Simulation summary

Compound, Case, Theory, Remark, Result
I adatom on Si-terminated Mo5Si3(110), -, rev-vdW-DF2, this method missed its lab check, E_ads (negative if bound) -3.10 eV; formation energy referenced to gas-phase HI and H2 -1.97 eV
AlMe2(OiPr) adsorbed on bare Cu2O(111), molecularly adsorbed at 0.81 per nm², RPBE-D3//r2SCAN+rVV10, "not checked against measurements; counts from the monomer, though the vapour can be largely dimers; at best metastable, as a reacted form is lower in r2SCAN+rVV10", adsorption energy E_ads (negative = exothermic) -2.86 eV
NH3 on ruthenium(0001) with a Me-amd precoverage of 1.9 per nm², "1.59 nm² cell, Me-amd: N,N'-dimethylacetamidinate", RPBE//rev-vdW-DF2, the same calculation in rev-vdW-DF2 missed its lab check on clean surfaces, E_ads (negative if bound) -0.27 eV
"HfCp(NMe2)3 adsorbed on bare θ-TaN(0001), ending in Ta", molecularly adsorbed at 1.12 per nm², rev-vdW-DF2, "the same calculation in r2SCAN+rVV10 missed its lab check; partly dissociated, with a bond stretched by over 18%; the surface is metastable, as it has a lower form", adsorption energy E_ads (negative = exothermic) -3.86 eV
"Ru(EtCp)2 adsorbed on bare NiSi(010), in the setting Pnma, whose b is the shortest axis", molecularly adsorbed at 0.44 per nm², r2SCAN+rVV10, "not checked against measurements; partly dissociated, with a bond stretched by over 18%; the thin slab distorts; the surface is metastable, as it has a lower form", adsorption energy E_ads (negative = exothermic) -2.68 eV
CH3 on the (111) surface of iridium precovered with 7.8 chlorine atoms per nm², surface cell area 1.03 nm², RPBE//rev-vdW-DF2, "the same calculation in rev-vdW-DF2 missed its lab check on clean surfaces; the layer rearranges into a higher form than its reference, and a lower one may exist; the search may have missed a lower arrangement of the layer", E_ads (negative if bound) -0.91 eV; adsorption energy relative to that on the clean surface (positive = destabilized) 0.78 eV
Si2Cl6 on clean In0.5Ga0.5As(110), molecularly adsorbed at 0.69 per nm², rev-vdW-DF2//r2SCAN+rVV10, "the same calculation in r2SCAN+rVV10 missed its lab check; the alloy is an ordered stand-in; at best metastable, as a reacted form is lower in r2SCAN+rVV10", adsorption energy E_ads (negative = exothermic) -0.71 eV
HCOOH adsorbate on Mo(110) precovered with ethylcyclopentadienyl at an areal density of 2.3 nm⁻², surface cell area 1.75 nm², rev-vdW-DF2, this method missed its lab check on clean surfaces, E_ads (negative if bound) -1.48 eV
adsorbed SiHCl3 on the Si-terminated (111) surface of C54-phase TiSi2 at a CH3CH(CH3)O precoverage of 4.4 nm⁻², surface cell area 1.36 nm², optB88-vdW//rev-vdW-DF2, the same calculation in rev-vdW-DF2 missed its lab check on clean surfaces; the surface itself rearranges; the layer rearranges into a lower form than its reference; the search may have missed a lower arrangement of the layer, E_ads (negative if bound) -0.42 eV
GaMe3 adsorbed on β-Si3N4(0001) with 6.0 Cl and 6.0 NH per nm², "coverage 0.67 per nm², intact", r2SCAN+rVV10, "not checked against measurements; at best metastable, as a reacted form is lower in r2SCAN+rVV10", adsorption energy E_ads (negative = exothermic) -0.37 eV
SiCl4_ad on the Si termination of tetragonal WSi2(112) already bearing Cl adatoms at an areal density of 4.8 nm⁻², surface cell area 1.24 nm², r2SCAN+rVV10//rev-vdW-DF2, the same calculation in rev-vdW-DF2 missed its lab check on clean surfaces, E_ads (negative if bound) -0.28 eV; adsorption energy relative to that on the clean surface (positive = destabilized) 0.14 eV
CoCp2 adsorbed on a free monolayer of WS2, molecularly adsorbed at 0.72 per nm², r2SCAN+rVV10, "not checked against measurements; the gap nearly closes, so it's sensitive to the cell and method", adsorption energy E_ads (negative = exothermic) -0.57 eV
one more CH3 adsorbate on a Rh(211) slab preloaded with 7.5 CH3 per nm², surface cell area 1.07 nm², r2SCAN+rVV10//rev-vdW-DF2, the same calculation in rev-vdW-DF2 missed its lab check on clean surfaces; the slab's lower magnetic state isn't used, E_ads (negative if bound) -1.25 eV; adsorption energy relative to that on the clean surface (positive = destabilized) 1.15 eV
"CH3 adsorption on CoSi(100) terminated by both Co and Si, bearing 1.9 preadsorbed ethylcyclopentadienyl ligands per nm²", surface cell area 1.56 nm², RPBE//rev-vdW-DF2, the same calculation in rev-vdW-DF2 missed its lab check on clean surfaces, E_ads (negative if bound) -1.75 eV
IrCl(CO)3 adsorbed on Si-terminated IrSi(011) (axes b < a < c) precovered with 3.8 N(CH3)2 per nm², surface cell area 1.57 nm², rev-vdW-DF2, this method missed its lab check on clean surfaces; it may split as it lands, E_ads (negative if bound) -2.30 eV
HfCpCl3 adsorbed on Si-terminated HfSi(210) (axes b < c < a), -, optB88-vdW//rev-vdW-DF2, the same calculation in rev-vdW-DF2 missed its lab check, "E_ads (negative if bound) -2.40 eV; formation energy referenced to solid Hf and gas-phase CH4, HCl and H2 -2.23 eV"
"Ni(CH2CHCH2)2 adsorbed on the CH3CH(CH2)CH3-precovered (2.1 nm⁻²), Al/Ni-terminated NiAl(110) surface", surface cell area 0.94 nm², optB88-vdW//rev-vdW-DF2, the same calculation in rev-vdW-DF2 missed its lab check on clean surfaces, E_ads (negative if bound) -0.86 eV; adsorption energy relative to that on the clean surface (positive = destabilized) 0.14 eV
SiH3N(CH3)2 adsorbed on Cl-precovered (8.7 nm⁻²) Si-terminated NiSi2(111), surface cell area 1.15 nm², optB88-vdW//rev-vdW-DF2, the same calculation in rev-vdW-DF2 missed its lab check on clean surfaces; the surface itself rearranges, E_ads (negative if bound) -0.54 eV
"CoCp2 adsorbed on 4H-SiC(0001), with one H on each top Si atom", "coverage 1.02 per nm², intact", r2SCAN+rVV10, "not checked against measurements; the gap nearly closes, so it's sensitive to the cell and method", adsorption energy E_ads (negative = exothermic) -0.38 eV
aniline adsorbed on bare monoclinic ZrO2(001), "coverage 0.93 per nm², intact", RPBE-D3//r2SCAN+rVV10, "the surface is metastable, as it has a lower form", adsorption energy E_ads (negative = exothermic) -1.26 eV
"CoCp2 adsorbed on Si(100)-(2×1), with one NH2 and one H on each dimer, and every NH2 on the same side of the row", "coverage 0.85 per nm², intact", r2SCAN+rVV10, not checked against measurements, adsorption energy E_ads (negative = exothermic) -0.64 eV
Br2 adsorbate on a bare m-HfO2(-111) slab, molecularly adsorbed at 0.76 per nm², ωB97M-V//r2SCAN+rVV10, "not checked against measurements; at best metastable, as a reacted form is lower in r2SCAN+rVV10", adsorption energy E_ads (negative = exothermic) -0.66 eV
MoO2Cl2/Ge(100)-(2×1) with SH and H on opposite ends of each dimer and every SH on the same side of the row, molecularly adsorbed at 0.78 per nm², HSE06-D3//r2SCAN+rVV10, not checked against measurements, adsorption energy E_ads (negative = exothermic) -0.84 eV
"CH4 on GaN(0001) covered by F at three-quarters of a monolayer, counted per top Ga atom", molecularly adsorbed at 0.95 per nm², RPBE-D3//r2SCAN+rVV10, not checked against measurements; the slab has an unscreened polarization field; a bond of the surface opens, adsorption energy E_ads (negative = exothermic) -0.17 eV